Simulation summary

| compound | case | theory | remark | result |
|---|---|---|---|---|
| clean TiN(100) | etch step *Ti + *NH2 + HF(g) → *Ti-F + NH3(g) (HF turning NH2 into NH3; once the site has reacted with 2 HF), 1.16 nm² cell | r²SCAN+rVV10 | its electronic state is in doubt; the saddle covers only a later part of the step | zero-point energy (ZPE) contribution to the barrier height, relative to the path's starting point -0.03 eV; zero-point energy correction to the transition-state energy, relative to the separated reactants 0.12 eV |
| clean Si(001)-2×1 | reaction Si2H6(g) → Si2H5* + H* (dissociative adsorption) at facing atoms of two dimer rows (bare Si and bare Si), 2.36 nm² cell | r²SCAN+rVV10 | the saddle may be that of another motion | ΔE_ZPE of the intrinsic activation barrier (adsorbed state → TS) 0.00 eV; zero-point energy correction to the transition-state energy relative to the separated reactants 0.03 eV |